First-principles data

Within PET-OMat-S (machine-learned potential), the orthorhombic NaCoO₂ (010) surface [Pmmn, orthorhombic] (film 8.6 angstroms in thickness) is found to have an E_surf of 0.31 J/m2.
orthorhombic Mg₃RuC₄ [Immm, orthorhombic] was studied in PET-OMat-S (machine-learned potential), where its V/N equals 11.2 Å3/atom.
Si4GeC3 [P-43m] was studied in PET-OMAD-S (machine-learned potential), where its shear sound speed (polycrystalline) equals 5.376 km/s and its Debye temperature (elastic) equals 760.9 K.
A (001) slab of AlAs (ca. 8 Å thick, outermost aluminum exchanged for indium) was studied in PW91, where its work function equals 4.32 eV.
A neutral vacancy on the Zn sublattice in rhombohedral ZnSnO₃ [R32, rhombohedral] (relative to the pure elements, supercell of 40 atoms) was studied in PET-OMat-S (machine-learned potential), where its E_f equals 5.46 eV.
Within revPBE, a freestanding sheet of trigonal PtSSe [P3̄m1, trigonal] (4L) is found to have a conduction band minimum below the vacuum level of 4.36 eV.
Within r2SCAN+D3(BJ)-ATM, a neutral vacancy on the Ga sublattice in tetragonal AlGaN₂ [P4̄m2, tetragonal] (relative to the pure elements, supercell of 32 atoms) (remark: doubtful: the cell, or its vacuum, may be too small for this result) is found to have an E_f of 7.32 eV.
Within CHGNet 0.3.0 (machine-learned potential), the (11-20) surface of CoPtNi [P3m1] (3.9 Å film) is found to have an E_surf of 1.62 J/m2.
Within LDA, a (010) slab of TiSi (approximately 9 Å thick) is found to have an average DOS within approximately ±0.2 eV of the Fermi level of 0.562 states/eV per atom.
the rhombohedral GaAl₃O₆ (112̄0) surface [R3̄, rhombohedral] (film 7.3 angstroms in thickness) was studied in r2SCAN, where its conduction band minimum below the vacuum level equals 4.19 eV.
Within PBE, the α-GaN (101̄0) surface (film 11.0 angstroms in thickness) (remark: doubtful: it includes the strain energy of another functional's geometry) is found to have an E_surf of 1.71 J/m2.
Within HSE06@PBE, the trigonal K₂PtF₆ (101̄0) surface [P3̄m1, trigonal] (film 5.1 angstroms in thickness) is found to have a conduction band minimum below the vacuum level of 2.58 eV.